Cs2PoI6 [I4/m], biaxially strained by +3% in the (001) plane
functional: HSEsol
calculated smallest direct gap: 2.496 eV